First-principles data

antiperovskite Ni3ZnC by DFT (LDA) → computed energy gap 0.00 eV